Simulation summary

Task: estimate the r2SCAN+rVV10 result for Cu$_{2}$CdSnTe$_{3}$Se [Cm] (T/K = 300).
Answer: median heat-carrier MFP 100 nm, median group velocity of heat-carrying phonons 1.8 km/s and median τ of heat-carrying phonons 54 ps

Q: What does r2SCAN meta-GGA give for BaAl$_{4}$O$_{7}$ [C2/c]?
A: The phonon cutoff frequency is 1019 cm-1, the highest LO phonon frequency at Γ is 1019 cm-1, the mean vibrational frequency is 451 cm-1, the Θ$_{D}$ from the first moment of the phonon DOS is 866 K, the widest gap in the phonon density of states is 0 cm-1 and the zero-point vibrational energy is 83.9 meV atom⁻¹.

Task: estimate the r2SCAN meta-GGA result for BiMnS$_{2}$Br [C2/m] (T/K = 300).
Answer: a-axis phonon thermal conductivity κ$_{ph}$ 0.88 W/m·K, lattice thermal conductivity along the b axis 1.8 W/m·K and LTC along the c-axis 0.90 W/m·K

Task: estimate the r2SCAN meta-GGA result for Dy2CuB8O16 [P21/c].
Answer: average on-site harmonic force constant for dysprosium 227 N/m, average on-site harmonic force constant for copper 220 N/m, average on-site harmonic force constant for boron 601 N/m and average on-site harmonic force constant for oxygen 403 N/m

Task: estimate the r2SCAN meta-GGA result for SrHBr [P4/nmm] (T/K = 300).
Answer: frequency at which the normalised accumulated lattice thermal conductivity reaches 50% 76 cm-1 and frequency at which the normalised accumulated lattice thermal conductivity reaches 90% 113 cm-1

Q: What does HSE06 + spin-orbit coupling give for electrons in ZrOsSi [Pnma]?
A: The thermopower at room temperature for a doping level of 1e+18 cm⁻³ is 62 μV K⁻¹, the thermopower at room temperature for a doping level of 1e+19 cm⁻³ is -4 μV K⁻¹, the thermopower at room temperature for a doping level of 1e+20 cm⁻³ is -191 μV K⁻¹ and the thermopower at room temperature for a doping level of 1e+21 cm⁻³ is -96 μV K⁻¹.

Q: What does r2SCAN+rVV10 give for CrMoSe$_{4}$ [P$\bar{6}$m2] (T/K = 600)?
A: The cubic anharmonicity of the forces at classical thermal amplitudes as a percentage of the harmonic term is 20, the percent 4-phonon contribution to τ⁻¹ of heat-carrying phonons is 9 and the coherence contribution to lattice thermal conductivity in percent is 0.00.

Q: What does r2SCAN meta-GGA give for La$_{2}$O$_{2}$(SO$_{4}$) [C2/c]?
A: The u$_{rms}$(La) along a at 298 K is 0.082 Å, the RMS atomic displacement (La, b axis, 298 K) is 0.075 Å, the √⟨u_c²⟩ of La at 298 K is 0.073 Å, the u$_{rms}$(S) along a at 298 K is 0.080 Å, the RMS atomic displacement (S, b axis, 298 K) is 0.079 Å and the √⟨u_c²⟩ of S at 298 K is 0.080 Å.

Task: estimate the r2SCAN + spin-orbit coupling result for holes in SrAgTeF [P4/nmm].
Answer: thermopower at room temperature for a doping level of 1e+18 cm⁻³ 491 μV K⁻¹, thermopower at room temperature for a doping level of 1e+19 cm⁻³ 294 μV K⁻¹, thermopower at room temperature for a doping level of 1e+20 cm⁻³ 110 μV K⁻¹ and thermopower at room temperature for a doping level of 1e+21 cm⁻³ 46 μV K⁻¹

Task: estimate the r2SCAN+U result for Ni$_{2}$FeAsO$_{6}$ [R3] (T/K = 300).
Answer: median heat-carrier MFP 63 nm, median group velocity of heat-carrying phonons 3.9 km/s and median τ of heat-carrying phonons 14 ps

Task: estimate the HSE06 + spin-orbit coupling result for holes in Y3ScO6 [R-3] (remark: The holes are so heavy that they may hop rather than move in bands, which the calculation assumes).
Answer: thermopower at room temperature for a doping level of 1e+18 cm⁻³ 770 μV K⁻¹, thermopower at room temperature for a doping level of 1e+19 cm⁻³ 572 μV K⁻¹, thermopower at room temperature for a doping level of 1e+20 cm⁻³ 375 μV K⁻¹ and thermopower at room temperature for a doping level of 1e+21 cm⁻³ 182 μV K⁻¹

Q: What does HSE06 + spin-orbit coupling give for orthorhombic RuTe$_{2}$?
A: The Seebeck coefficient S (undoped, DOS scattering, 600 K) is 644 μV K⁻¹ and the Seebeck coefficient S (undoped, DOS scattering, 900 K) is 485 μV K⁻¹.